Sb-doped Ag (dilute limit, +0.6 GPa, 310 °C) / PBEsol barriers and modes in the five-frequency model (remark: positive pressure is hydrostatic tension) / solute diffusion coefficient as log₁₀ D (D in cm²/s): -15.02